compound; space group; functional; result
hexagonal InGaSeTe; P-6m2; BEEF-vdW; volume 33 A^3/atom
tetragonal CdCu; P4/mmm; HSE06; computed energy band gap 0.0 eV